Simulation summary

When a parallel bilayer of MgCl2 on ZrS2 with its upper layer shifted 1/6 of the cell's long diagonal from AbC CaB stacking (sites lettered from the bottom, anions in capitals, strained to a common lattice, AbC AbC is at 1/3) is calculated with r²SCAN+rVV10 (remark: not checked against measurements), the energy difference ΔE from the AbC AbC configuration is 36.16 meV per unit cell, the interlayer distance between facing atomic planes is 3.421 angstrom and the change in electrostatic potential from the bottom vacuum to the top vacuum is 93.5 mV.